First-principles data

MnFe5GeGa [Amm2], +1% uniaxial strain along [010] by DFT-HSE06 => density of states within about 0.2 eV of the Fermi energy 0.317 states/eV per atom, spin polarisation in the vicinity of the Fermi level -17.02 %, maximum local spin moment 4.005 Bohr magnetons
FeO<sub>6</sub>RuTi<sub>2</sub> [Cm, No. 8] by DFT-PBEsol => density of states within about 0.2 eV of the Fermi energy 0.364 states/eV per atom, spin polarisation in the vicinity of the Fermi level -77.83 %, maximum local spin moment 3.598 Bohr magnetons
AlMn<sub>2</sub>Pb [P4/mmm, No. 123], on the lattice of Mn2GaAl by PBEsol+SOC => density of states within about 0.2 eV of the Fermi energy 0.921 states/eV per atom, maximum local spin moment 1.263 Bohr magnetons, magnitude of the largest atomic orbital magnetic moment 0.023 Bohr magnetons
Al<sub>2</sub>BaCa<sub>2</sub>Ga<sub>2</sub> [R-3m, No. 166] by DFT-PBEsol => density of states within about 0.2 eV of the Fermi energy 0.561 states/eV per atom
ZrAl<sub>2</sub> (zirconium dialuminide) [P6<sub>2</sub>22, No. 180], on the lattice of ZrSi2 by DFT-HSE06 => density of states within about 0.2 eV of the Fermi energy 0.875 states/eV per atom, c<sub>11</sub> -23.32 GPa, c<sub>12</sub> 338.9 GPa, c<sub>13</sub> 102.8 GPa, c<sub>33</sub> 343.4 GPa, c<sub>44</sub> -493.3 GPa
Al<sub>3</sub>Mn<sub>2</sub>Os [P4/mmm, No. 123] by PBEsol+SOC => density of states within about 0.2 eV of the Fermi energy 0.838 states/eV per atom, maximum local spin moment 2.041 Bohr magnetons, magnitude of the largest atomic orbital magnetic moment 0.040 Bohr magnetons
Ti2TaSn [P42/mmc], +2% biaxial strain in the (001) plane, other dimensions held by HLE17 => density of states within about 0.2 eV of the Fermi energy 1.878 states/eV per atom
body-centered cubic columbium by DFT (LDA) => density of states within about 0.2 eV of the Fermi energy 1.505 states/eV per atom, average electron speed at the Fermi level 5.699 10⁵ m/s